* USi3 (Pm-3m): hybrid DFT (HSE06) mean density of states in a window of roughly ±0.2 eV centred on EF 0.535 states/eV per atom, avg. Fermi velocity vF 5.098 10⁵ m/s
* Sc2AlSb (Cmcm, no. 63): DFT (r2SCAN) mean density of states in a window of roughly ±0.2 eV centred on EF 0.492 states/eV per atom, GH 36.03 GPa, aggregate Young's modulus Y (VRH) 91.66 GPa, Voigt-Reuss-Hill Poisson ratio ν_VRH 0.272, isotropic aggregate VP 5.239 km/s, S-wave velocity of the polycrystalline material 2.932 km/s
* MoSeTe (C2/m, no. 12): rev-vdW-DF2 mean density of states in a window of roughly ±0.2 eV centred on EF 0.327 states/eV per atom, energy difference ΔE with respect to the P1 phase -59.26 meV per atom
* Sr2RhZn (P21/m, no. 11): DFT (PBEsol) mean density of states in a window of roughly ±0.2 eV centred on EF 0.459 states/eV per atom
* orthorhombic Ti3Sn, (001) biaxial strain, ε = -4.5%: DFT (r2SCAN) mean density of states in a window of roughly ±0.2 eV centred on EF 0.827 states/eV per atom, strain energy 64.33 meV per atom, average in-plane stress (tensile positive) -14.04 GPa
* Lu2Ni4InSi3 (P-4m2), on the lattice of La2Ni4InSi3: DFT (r2SCAN) mean density of states in a window of roughly ±0.2 eV centred on EF 0.539 states/eV per atom
* VAg8 (I4/mmm, no. 139), constrained to the VPt8 lattice: DFT (LDA) mean density of states in a window of roughly ±0.2 eV centred on EF 0.652 states/eV per atom, DOS spin polarization near EF 43.65 %, largest single-site spin moment (m_max) 2.566 μ_B
* MnB4 (Immm, no. 71): DFT (r2SCAN) mean density of states in a window of roughly ±0.2 eV centred on EF 0.098 states/eV per atom, DOS spin polarization near EF -20.87 %, largest single-site spin moment (m_max) 0.690 μ_B
* La2Cu2Cd (Immm, no. 71): optB88-vdW mean density of states in a window of roughly ±0.2 eV centred on EF 0.888 states/eV per atom
* Pd2Au3In2 (C2/m, no. 12): DFT (PBEsol) mean density of states in a window of roughly ±0.2 eV centred on EF 0.289 states/eV per atom, GH 33.01 GPa, aggregate Young's modulus Y (VRH) 92.12 GPa, Voigt-Reuss-Hill Poisson ratio ν_VRH 0.395, isotropic aggregate VP 3.653 km/s, S-wave velocity of the polycrystalline material 1.521 km/s
* Cr2B3 (Cmcm, no. 63), uniaxially strained by +0.5% along [010]: DFT (r2SCAN) mean density of states in a window of roughly ±0.2 eV centred on EF 0.577 states/eV per atom, strain energy 0.281 meV per atom, longitudinal stress in uniaxial tension (+) or compression (−) 2.731 GPa
* Fe7Sn (I4/mmm, no. 139): hybrid DFT (HSE06) mean density of states in a window of roughly ±0.2 eV centred on EF 0.387 states/eV per atom, DOS spin polarization near EF -41.39 %, largest single-site spin moment (m_max) 2.947 μ_B
* Fe2YO (Imma), -0.5% uniaxial strain along [010]: DFT (PBEsol) mean density of states in a window of roughly ±0.2 eV centred on EF 0.549 states/eV per atom, DOS spin polarization near EF -44.42 %, largest single-site spin moment (m_max) 0.978 μ_B, strain energy 0.413 meV per atom, longitudinal stress in uniaxial tension (+) or compression (−) -1.943 GPa
* HfPd8 (I4/mmm, no. 139): DFT (PBEsol) mean density of states in a window of roughly ±0.2 eV centred on EF 0.941 states/eV per atom, GH 70.29 GPa, aggregate Young's modulus Y (VRH) 188.8 GPa, elastic stiffness constant C11 318.1 GPa, elastic stiffness constant C12 112.0 GPa, elastic stiffness constant C13 173.9 GPa
* HfTa3V4 (P4/mmm, no. 123), constrained to the HfTa3Mo4 lattice: TPSS mean density of states in a window of roughly ±0.2 eV centred on EF 1.880 states/eV per atom
* Pd2Cd (P63/mmc): WC mean density of states in a window of roughly ±0.2 eV centred on EF 0.350 states/eV per atom
* AsSO (I4/mmm, no. 139): DFT (LDA) mean density of states in a window of roughly ±0.2 eV centred on EF 0.121 states/eV per atom
* TaPd8 (I4/mmm): hybrid DFT (HSE06) mean density of states in a window of roughly ±0.2 eV centred on EF 0.380 states/eV per atom
* Y2BiO2 (I4/mmm, no. 139): PBEsol+SOC mean density of states in a window of roughly ±0.2 eV centred on EF 0.132 states/eV per atom
* TaTiS2Se2, ultrathin sheet: MVS mean density of states in a window of roughly ±0.2 eV centred on EF 0.337 states/eV per atom, DOS spin polarization near EF 83.84 %, largest single-site spin moment (m_max) 0.358 μ_B
* GaIn3N2Sb2 (Pm, no. 6): MVS mean density of states in a window of roughly ±0.2 eV centred on EF 0.273 states/eV per atom
* UWN4 (P4/mmm), +0.5% biaxial strain in the (001) plane: hybrid DFT (HSE06) mean density of states in a window of roughly ±0.2 eV centred on EF 0.130 states/eV per atom, strain energy 1.256 meV per atom, average in-plane stress (tensile positive) 3.762 GPa
* HfCo2P2 (P-3m1, no. 164): DFT (LDA) mean density of states in a window of roughly ±0.2 eV centred on EF 0.795 states/eV per atom
* Au4AgSb (C2/m, no. 12): DFT (LDA) mean density of states in a window of roughly ±0.2 eV centred on EF 0.307 states/eV per atom
* TiZrVTe6 (Cm): r2SCAN+rVV10 mean density of states in a window of roughly ±0.2 eV centred on EF 0.366 states/eV per atom, DOS spin polarization near EF 42.84 %, largest single-site spin moment (m_max) 1.904 μ_B
* Ti5WC2 (Pm, no. 6): AM05 mean density of states in a window of roughly ±0.2 eV centred on EF 0.758 states/eV per atom
* Zn3Sb2 (P-3m1): DFT (PBEsol) mean density of states in a window of roughly ±0.2 eV centred on EF 0.315 states/eV per atom
* URuSb2 (P4/nmm, no. 129): DFT (LDA) mean density of states in a window of roughly ±0.2 eV centred on EF 1.574 states/eV per atom, DOS spin polarization near EF 55.61 %, largest single-site spin moment (m_max) 1.026 μ_B
* Ti2Mn4Al3 (P-3m1, no. 164): PBEsol+SOC mean density of states in a window of roughly ±0.2 eV centred on EF 0.571 states/eV per atom, largest single-site spin moment (m_max) 1.465 μ_B, largest single-atom μ_orb (magnitude) 0.038 μ_B
* HfZrSnTe6 (P3m1, no. 156): r2SCAN+rVV10 mean density of states in a window of roughly ±0.2 eV centred on EF 0.214 states/eV per atom
* Co8Pt (I4/mmm, no. 139), uniaxially strained by +0.5% along [110]: DFT (r2SCAN) mean density of states in a window of roughly ±0.2 eV centred on EF 0.784 states/eV per atom, DOS spin polarization near EF -67.53 %, largest single-site spin moment (m_max) 1.892 μ_B
* TaMnNi5Rh (Pmmm, no. 47), uniaxially strained by +0.8% along [010]: DFT (LDA) mean density of states in a window of roughly ±0.2 eV centred on EF 0.804 states/eV per atom, DOS spin polarization near EF 12.97 %, largest single-site spin moment (m_max) 3.207 μ_B